| Crystal | Space group | Theory | Result |
|---|---|---|---|
| GaCdPSe | R3m | GAM | elastic stiffness c13 28.04 GPa; elastic stiffness c33 116.2 GPa; elastic stiffness c44 25.27 GPa; Poisson's ratio (Hill) 0.264; vL (polycrystal) 4.385 km/s; transverse wave speed cT in a polycrystalline solid 2.483 km/s |
| NiCoRh4La2B2 | I4/mmm | GGA-PBEsol | elastic stiffness c13 110.3 GPa; elastic stiffness c33 285.3 GPa; elastic stiffness c44 52.51 GPa; max. atomic spin moment ms 0.457 Bohr magnetons; Poisson's ratio (Hill) 0.332; vL (polycrystal) 5.260 km/s |